Computed values

- monoclinic FeIr$_5$ (Cm), (010) surface, thickness t = 8.1 Å: DFT (r2SCAN) density of states N(E) averaged over approximately E$_F$ ± 0.2 eV 1.106 states/eV per atom, DOS spin polarization near E$_F$ 1.60 %, highest spin magnetic moment among all atomic sites 3.308 Bohr magnetons
- tetragonal Y$_5$Ir$_4$In (P4/mmm): DFT-PBEsol (remark: doubtful) density of states N(E) averaged over approximately E$_F$ ± 0.2 eV 0.482 states/eV per atom
- tetragonal BaMn$_2$Bi$_2$ (I4/mmm), (100) surface, thickness t = 6.8 Å: DFT (r2SCAN) (remark: not the ground state) density of states N(E) averaged over approximately E$_F$ ± 0.2 eV 0.373 states/eV per atom, highest spin magnetic moment among all atomic sites 3.741 Bohr magnetons
- cubic La$_6$NiSn$_2$ (Fm-3m): hybrid DFT (HSE06) density of states N(E) averaged over approximately E$_F$ ± 0.2 eV 0.761 states/eV per atom